formula & symmetry & system & functional & remark & effective activation energy at 300 °C of diffusion by the Al vacancy, formation plus migration [eV] & effective activation energy at 300 °C of diffusion by the Pt vacancy, formation plus migration [eV] & effective activation energy at 300 °C of diffusion by the Al antisite-vacancy pair, formation plus migration [eV] & effective activation energy at 300 °C of diffusion by the Pt antisite-vacancy pair, formation plus migration [eV] & effective activation energy at 300 °C of diffusion by the Al interstitial, formation plus migration [eV] & effective activation energy at 300 °C of diffusion by the Pt interstitial, formation plus migration [eV] \\
\hline
PtAl & P213 & 0.2 at.% excess Pt & r²SCAN + dilute-defect thermodynamics & this method missed its lab check on diffusion in compounds & 1.92 & 4.73 & 8.73 & 1.77 & 6.02 & 4.31 \\